First-principles data

r2SCAN+rVV10//rev-vdW-DF2 run on the reaction Ni(EtCp)2(g) → Ni(s) + 2 cyclo[C(CHCH3)CHCHCHCH](g) + H2(g) (remark: this method missed its lab check, putting depositions too far uphill) finished: electronic contribution to the reaction energy = 2.06 eV, Gibbs free energy of reaction at 200 °C and 1 bar partial pressure of each gas = 0.37 eV, Gibbs free energy of reaction at 300 °C and 1 bar partial pressure of each gas = 0.08 eV, Gibbs free energy of reaction at 400 °C and 1 bar partial pressure of each gas = -0.21 eV
rev-vdW-DF2 run on reaction Co(iPr-amd)2(g) + 2 SiH3N(CH3)2(g) → CoSi2(s) + 4 CH2CNCCH(g) + 2 CH3NCH2(g) + 15 H2(g), iPr-amd: N,N'-diisopropylacetamidinate (remark: this method missed its lab check, putting depositions too far uphill) finished: electronic contribution to the reaction energy = 23.40 eV, Gibbs free energy of reaction at 200 °C and 1 bar partial pressure of each gas = 7.87 eV, Gibbs free energy of reaction at 300 °C and 1 bar partial pressure of each gas = 5.33 eV, Gibbs free energy of reaction at 400 °C and 1 bar partial pressure of each gas = 2.75 eV
RPBE//rev-vdW-DF2 run on reaction Rh(acac)(cod)(g) → Rh(s) + 11/2 C2H2(g) + 2 CO(g) + 4 H2(g), acac: acetylacetonate, cod: 1,5-cyclooctadiene (remark: this method missed its lab check, putting depositions too far uphill) finished: electronic contribution to the reaction energy = 14.72 eV, Gibbs free energy of reaction at 200 °C and 1 bar partial pressure of each gas = 5.41 eV, Gibbs free energy of reaction at 300 °C and 1 bar partial pressure of each gas = 3.78 eV, Gibbs free energy of reaction at 400 °C and 1 bar partial pressure of each gas = 2.15 eV
optB88-vdW//rev-vdW-DF2 run on reaction 6 AlH3(N(CH3)3)(g) + PtF6(g) → Pt(s) + 6 AlF(g) + 6 N(CH3)3(g) + 9 H2(g) (remark: this method missed its lab check, putting depositions too far uphill) finished: electronic contribution to the reaction energy = -7.83 eV, Gibbs free energy of reaction at 200 °C and 1 bar partial pressure of each gas = -17.33 eV, Gibbs free energy of reaction at 300 °C and 1 bar partial pressure of each gas = -19.17 eV, Gibbs free energy of reaction at 400 °C and 1 bar partial pressure of each gas = -21.02 eV
RPBE//rev-vdW-DF2 run on overall reaction Mo(C₆H₆)₂(g) + 9 CH₃OH(g) → Mo(s) + 9 CO(g) + 12 CH₄(g) (remark: this method missed its lab check, putting depositions too far uphill) finished: electronic contribution to the reaction energy = -2.95 eV, Gibbs free energy of reaction at 200 °C and 1 bar partial pressure of each gas = -11.63 eV, Gibbs free energy of reaction at 300 °C and 1 bar partial pressure of each gas = -13.18 eV, Gibbs free energy of reaction at 400 °C and 1 bar partial pressure of each gas = -14.72 eV
r2SCAN+rVV10//rev-vdW-DF2 run on the reaction 13/6 [AlCl3]2(g) + ZrI4(g) + 13/2 H2(g) → ZrAl3(s) + 4/3 AlI3(g) + 13 HCl(g) (remark: this method missed its lab check, putting depositions too far uphill) finished: electronic contribution to the reaction energy = 16.19 eV, Gibbs free energy of reaction at 200 °C and 1 bar partial pressure of each gas = 12.81 eV, Gibbs free energy of reaction at 300 °C and 1 bar partial pressure of each gas = 12.12 eV, Gibbs free energy of reaction at 400 °C and 1 bar partial pressure of each gas = 11.45 eV
r2SCAN+rVV10//rev-vdW-DF2 run on the reaction Co(iPr-amd)2(g) + 7/18 (CH3)2NNH2(g) → Co(s) + 17/9 HiPr-amd(g) + 7/18 CH3NCH2(g) + 5/18 CH3CN(g) + 1/3 HCN(g), HiPr-amd: N,N'-diisopropylacetamidine, iPr-amd: N,N'-diisopropylacetamidinate (remark: this method missed its lab check, putting depositions too far uphill) finished: electronic contribution to the reaction energy = -0.05 eV, Gibbs free energy of reaction at 200 °C and 1 bar partial pressure of each gas = -1.51 eV, Gibbs free energy of reaction at 300 °C and 1 bar partial pressure of each gas = -1.79 eV, Gibbs free energy of reaction at 400 °C and 1 bar partial pressure of each gas = -2.07 eV
rev-vdW-DF2 run on reaction Cu(acac)2(g) + Al(CH3)3(g) + 5/2 H2(g) → CuAl(s) + 2 CH3C(O)CHCCH2(g) + 3 CH4(g) + 2 H2O(g), acac: acetylacetonate (remark: this method missed its lab check, putting depositions too far uphill) finished: electronic contribution to the reaction energy = 0.23 eV, Gibbs free energy of reaction at 200 °C and 1 bar partial pressure of each gas = -1.48 eV, Gibbs free energy of reaction at 300 °C and 1 bar partial pressure of each gas = -1.88 eV, Gibbs free energy of reaction at 400 °C and 1 bar partial pressure of each gas = -2.26 eV